Computed values

| Formula | Space group | Case | Method | Remark | Result |
|---|---|---|---|---|---|
| orthorhombic Zr3MoRu2Si3 | Amm2 | (010) facet, d_slab = 11.8 Å | GGA-PBEsol | - | work function 4.00 eV |
| orthorhombic iron disilicide | - | Si-site S (SSi) (site 2 of 2), 1 in every 16 substituted | vdW-DF2 | doubtful: the moment doesn't fit the electron count, so bands are partly filled on this k-mesh | net spin moment of the cell 1.863 μB; largest spin moment on one atom 0.438 μB |